Computed values

r²SCAN+U gives manganese niobium molybdenum oxide (MnNbMoO6) [P42nm] a modulus of elasticity in shear of 77.0 GPa, a modulus of elasticity in tension of 202 GPa, a Poisson's ratio of 0.31, a crystal density of 5.42 g/cc, a bulk modulus under hydrostatic loading of 177 GPa and a universal anisotropy of 1.1.
r²SCAN+rVV10 gives ZrHg3S2Cl6 [P21/c] a modulus of elasticity in shear of 11.7 GPa, a modulus of elasticity in tension of 30.5 GPa, a Poisson's ratio of 0.30, a crystal density of 5.18 g/cc, a bulk modulus under hydrostatic loading of 25.0 GPa and a universal anisotropy of 1.0. In the lab, ZrHg3S2Cl6 (monoclinic) shows a density of 5.13 g/cm³ (X-ray density).
r²SCAN predicts that Sc2VRh5B2 [P4/mbm] has a modulus of elasticity in shear of 96.0 GPa, a modulus of elasticity in tension of 250 GPa, a Poisson's ratio of 0.30, a crystal density of 8.49 g/cc, a bulk modulus under hydrostatic loading of 212 GPa and a universal anisotropy of 0.04.
r²SCAN+U gives knebelite (FeMnSiO4) a modulus of elasticity in shear of 50.7 GPa, a modulus of elasticity in tension of 135 GPa, a Poisson's ratio of 0.33, a crystal density of 4.27 g/cc, a bulk modulus under hydrostatic loading of 133 GPa and a universal anisotropy of 0.60. In experiments on it, the density is 4.249 g/cm³ (olivine, 298 K, X-ray diffraction).
r²SCAN+rVV10 predicts that cesium samarium copper selenide (CsSm2CuSe4) [Cmcm] has a modulus of elasticity in shear of 27.3 GPa, a modulus of elasticity in tension of 69.3 GPa, a Poisson's ratio of 0.27, a crystal density of 6.06 g/cc, a bulk modulus under hydrostatic loading of 50.3 GPa and a universal anisotropy of 0.39.
r²SCAN+rVV10 gives C20H28N2O4 [P-1] a modulus of elasticity in shear of 5.8 GPa, a modulus of elasticity in tension of 15.7 GPa, a Poisson's ratio of 0.36, a crystal density of 1.34 g/cc, a bulk modulus under hydrostatic loading of 16.0 GPa and a universal anisotropy of 7.2.
r²SCAN+rVV10 gives KFe4HC13O13 [Cc] a modulus of elasticity in shear of 7.6 GPa, a modulus of elasticity in tension of 19.7 GPa, a Poisson's ratio of 0.30, a crystal density of 2.36 g/cc, a bulk modulus under hydrostatic loading of 15.9 GPa and a universal anisotropy of 0.48.
r²SCAN gives Ca3Ni8In intermetallic [R3m] a modulus of elasticity in shear of 50.5 GPa, a modulus of elasticity in tension of 132 GPa, a Poisson's ratio of 0.31, a crystal density of 6.68 g/cc, a bulk modulus under hydrostatic loading of 113 GPa and a universal anisotropy of 0.17.
r²SCAN predicts that Ru2PdAl3 intermetallic [P4/mmm] has a modulus of elasticity in shear of 110 GPa, a modulus of elasticity in tension of 279 GPa, a Poisson's ratio of 0.27, a crystal density of 7.96 g/cc, a bulk modulus under hydrostatic loading of 200 GPa and a universal anisotropy of 0.05.
r²SCAN predicts that Zr2PtAu intermetallic [P21/m] has a modulus of elasticity in shear of 48.7 GPa, a modulus of elasticity in tension of 133 GPa, a Poisson's ratio of 0.36, a crystal density of 12 g/cc, a bulk modulus under hydrostatic loading of 157 GPa and a universal anisotropy of 2.5.
r²SCAN gives Nd4N2Se3 [C2/c] a modulus of elasticity in shear of 34.9 GPa, a modulus of elasticity in tension of 89.8 GPa, a Poisson's ratio of 0.29, a crystal density of 6.43 g/cc, a bulk modulus under hydrostatic loading of 69.3 GPa and a universal anisotropy of 0.51.
r²SCAN predicts that Sr8RhAu2 intermetallic [C2/m] has a modulus of elasticity in shear of 9.8 GPa, a modulus of elasticity in tension of 25.6 GPa, a Poisson's ratio of 0.31, a crystal density of 4.38 g/cc, a bulk modulus under hydrostatic loading of 22.4 GPa and a universal anisotropy of 0.85.
r²SCAN gives nickel zinc selenide (Ni5ZnSe) [P4/mmm] a modulus of elasticity in shear of 69.3 GPa, a modulus of elasticity in tension of 183 GPa, a Poisson's ratio of 0.32, a crystal density of 8.64 g/cc, a bulk modulus under hydrostatic loading of 173 GPa and a universal anisotropy of 0.89.
r²SCAN gives V2Ru3Ir3 [P-6m2] a modulus of elasticity in shear of 173 GPa, a modulus of elasticity in tension of 442 GPa, a Poisson's ratio of 0.27, a crystal density of 15 g/cc, a bulk modulus under hydrostatic loading of 324 GPa and a universal anisotropy of 0.05.
r²SCAN predicts that BaNiSn2 intermetallic [R-3m] has a modulus of elasticity in shear of 31.0 GPa, a modulus of elasticity in tension of 78.6 GPa, a Poisson's ratio of 0.27, a crystal density of 6.63 g/cc, a bulk modulus under hydrostatic loading of 55.4 GPa and a universal anisotropy of 1.4.
r²SCAN gives ordered PbZr0.5Ti0.5O3 [R3] a modulus of elasticity in shear of 32.0 GPa, a modulus of elasticity in tension of 86.0 GPa, a Poisson's ratio of 0.34, a crystal density of 7.93 g/cc, a bulk modulus under hydrostatic loading of 88.5 GPa and a universal anisotropy of 10. As measured, PbZr0.5Ti0.5O3 (alloy) has a shear modulus of 30 GPa (ceramic, sample possibly porous) and a bulk modulus of 76 GPa (ceramic, sample possibly porous).
r²SCAN+U gives Ba2CoRuO6 [C2/m] a modulus of elasticity in shear of 55.8 GPa, a modulus of elasticity in tension of 145 GPa, a Poisson's ratio of 0.30, a crystal density of 6.60 g/cc, a bulk modulus under hydrostatic loading of 122 GPa and a universal anisotropy of 0.66.
r²SCAN predicts that ScFe2In intermetallic [Pmma] has a modulus of elasticity in shear of 56.4 GPa, a modulus of elasticity in tension of 141 GPa, a Poisson's ratio of 0.25, a crystal density of 6.58 g/cc, a bulk modulus under hydrostatic loading of 94.8 GPa and a universal anisotropy of 0.37.
r²SCAN gives InGe2NbO8 [I-4m2] a modulus of elasticity in shear of 83.4 GPa, a modulus of elasticity in tension of 222 GPa, a Poisson's ratio of 0.33, a crystal density of 5.82 g/cc, a bulk modulus under hydrostatic loading of 212 GPa and a universal anisotropy of 1.0.
r²SCAN predicts that IrPSe [Pca21] has a modulus of elasticity in shear of 122 GPa, a modulus of elasticity in tension of 299 GPa, a Poisson's ratio of 0.23, a crystal density of 10.1 g/cc, a bulk modulus under hydrostatic loading of 182 GPa and a universal anisotropy of 0.28. In the lab, IrPSe (pyrite-type derivative) shows a density of 10.3 g/cm³ (298 K, ordered, X-ray density).
r²SCAN predicts that Mn2FePd8 intermetallic [C2/m] has a modulus of elasticity in shear of 59.2 GPa, a modulus of elasticity in tension of 159 GPa, a Poisson's ratio of 0.34, a crystal density of 10.4 g/cc, a bulk modulus under hydrostatic loading of 165 GPa and a universal anisotropy of 1.2.
r²SCAN gives NbWPd intermetallic [P4/nmm] a modulus of elasticity in shear of 85.6 GPa, a modulus of elasticity in tension of 229 GPa, a Poisson's ratio of 0.34, a crystal density of 13.1 g/cc, a bulk modulus under hydrostatic loading of 233 GPa and a universal anisotropy of 0.14.
r²SCAN predicts that La2RhSn4 intermetallic [Amm2] has a modulus of elasticity in shear of 33.7 GPa, a modulus of elasticity in tension of 86.6 GPa, a Poisson's ratio of 0.28, a crystal density of 7.49 g/cc, a bulk modulus under hydrostatic loading of 66.5 GPa and a universal anisotropy of 0.21.
r²SCAN gives dysprosium phosphide (DyP5) [P21/m] a modulus of elasticity in shear of 47.0 GPa, a modulus of elasticity in tension of 116 GPa, a Poisson's ratio of 0.23, a crystal density of 4.32 g/cc, a bulk modulus under hydrostatic loading of 68.7 GPa and a universal anisotropy of 0.40.